{"compound": "PtZrCo6Ge5", "space_group": "P-6m2", "method": "PBE", "energy of formation [eV per atom]": -0.16}
{"compound": "NiPtZr2Si4", "space_group": "Pm", "method": "PBE", "remark": "doubtful: it includes the strain energy of another functional's geometry", "energy of formation [eV per atom]": -0.66}
{"compound": "HfVN2", "space_group": "P4/mmm", "method": "r²SCAN", "remark": "not the ground state; doubtful: it includes the strain energy of another functional's geometry", "energy of formation [eV per atom]": -1.65}
{"compound": "MgSnS2", "space_group": "P-6m2", "method": "LDA", "remark": "doubtful: it includes the strain energy of another functional's geometry", "energy of formation [eV per atom]": -0.70}
{"compound": "cadmium iron oxide", "space_group": "I41/amd", "method": "PBE+U", "energy of formation [eV per atom]": -1.63, "experimental value": "CdFe2O4 (Fd-3m): formation enthalpy = -1069.8 kJ/mol"}
{"compound": "Zn4PbSe5", "space_group": "R3m", "method": "PBEsol", "energy of formation [eV per atom]": -0.56}
{"compound": "Sc5InN6", "space_group": "P-3m1", "method": "MACE-MPA-0 (machine-learned potential)", "energy of formation [eV per atom]": -1.58}
{"compound": "LiAgS", "space_group": "Pnma", "method": "PET-OMAD-S (machine-learned potential)", "energy of formation [eV per atom]": -0.61}
{"compound": "Mn3MoGe4", "space_group": "R3", "method": "r²SCAN", "remark": "doubtful: it includes the strain energy of another functional's geometry", "energy of formation [eV per atom]": -0.07}
{"compound": "PdPtSi2", "space_group": "Pmn21", "method": "PBE", "energy of formation [eV per atom]": -0.61}
{"compound": "SnGeSi14", "space_group": "P-42m", "method": "PBE", "energy of formation [eV per atom]": 0.04}
{"compound": "NbCrP8", "space_group": "C2", "method": "PBE", "remark": "doubtful: it includes the strain energy of another functional's geometry", "energy of formation [eV per atom]": -0.31}
{"compound": "SnCoRu2", "space_group": "P42/mmc", "method": "PBEsol", "energy of formation [eV per atom]": 0.21}
{"compound": "InGaO3", "space_group": "P63/mmc", "method": "PBE", "energy of formation [eV per atom]": -1.69}
{"compound": "Nb2LiAgO6", "space_group": "R3", "method": "PBE", "remark": "doubtful: it includes the strain energy of another functional's geometry", "energy of formation [eV per atom]": -2.17}
{"compound": "half-Heusler PtHfGe", "space_group": "F-43m", "method": "PET-OMat-S (machine-learned potential)", "energy of formation [eV per atom]": -0.97}
{"compound": "NbZr2CN2", "space_group": "Pm", "method": "PBEsol", "energy of formation [eV per atom]": -1.07}
{"compound": "tantalum digermanide", "space_group": "Fddd", "method": "TPSS", "remark": "doubtful: it includes the strain energy of another functional's geometry", "energy of formation [eV per atom]": -0.27}
{"compound": "Eu3MnAg5", "space_group": "R-3", "method": "PBE+U", "energy of formation [eV per atom]": -0.11}
{"compound": "NbHfC2", "space_group": "P4/mmm", "method": "PBEsol", "remark": "doubtful: it includes the strain energy of another functional's geometry", "energy of formation [eV per atom]": -0.82}
{"compound": "MgPbS2", "space_group": "R3m", "method": "PBE", "remark": "doubtful: it includes the strain energy of another functional's geometry", "energy of formation [eV per atom]": -0.85}
{"compound": "Fe2VP2", "space_group": "Pbcm", "method": "PBE", "energy of formation [eV per atom]": -0.55}
{"compound": "MnCoPt3Ni3", "space_group": "Pmm2", "method": "PBE", "energy of formation [eV per atom]": -0.16}
{"compound": "ordered Sn0.5Ge0.5S", "space_group": "P4/mmm", "method": "PBEsol", "energy of formation [eV per atom]": -0.34}
{"compound": "BiMn2LiO4", "space_group": "P4/nmm", "method": "PBE+U", "energy of formation [eV per atom]": -1.80}
{"compound": "lanthanum diiodide", "system": "two-dimensional structure", "method": "PBE", "energy of formation [eV per atom]": -1.60}
{"compound": "ordered Ca3AsCl1.5Br1.5", "space_group": "P4mm", "method": "PET-OMAD-S (machine-learned potential)", "energy of formation [eV per atom]": -1.96}
{"compound": "V3Ga3As8", "space_group": "P-6", "method": "PBEsol", "energy of formation [eV per atom]": 0.13}
{"compound": "Zr2HfN3", "space_group": "P-3m1", "method": "MACE-MPA-0 (machine-learned potential)", "energy of formation [eV per atom]": -1.78}
{"compound": "NiPtCoFe", "space_group": "Pmmm", "method": "PBE", "remark": "doubtful: it includes the strain energy of another functional's geometry", "energy of formation [eV per atom]": -0.12}
{"compound": "L12 Rh3Nb", "method": "PET-OMat-S (machine-learned potential)", "energy of formation [eV per atom]": -0.51}
{"compound": "Sn3Si2C3", "space_group": "Pm", "method": "PBEsol", "energy of formation [eV per atom]": 0.58}